## LaLuTa2O8 (P2)
PBE0 results
calculated widest DOS gap near the Fermi level EF: 6.341 eV
calculated gap between the highest occupied and lowest unoccupied levels: 6.341 eV

## Na2Pd3O4 (Immm), Ga substituting for Pd (site 2 of 2), 1 in 12
hybrid DFT (HSE06) results
calculated widest DOS gap near the Fermi level EF: 1.332 eV
calculated gap between the highest occupied and lowest unoccupied levels: 0.000 eV

## monoclinic Ca2MnSbO6 (#11)
hybrid DFT (HSE06) results
remark: not the ground state
calculated widest DOS gap near the Fermi level EF: 2.226 eV
calculated gap between the highest occupied and lowest unoccupied levels: 2.226 eV
max. atomic spin moment ms: 3.526 Bohr magnetons

## trigonal Ba3Ti2MnO9 (#164)
DFT (r2SCAN) results
calculated widest DOS gap near the Fermi level EF: 1.873 eV
calculated gap between the highest occupied and lowest unoccupied levels: 1.873 eV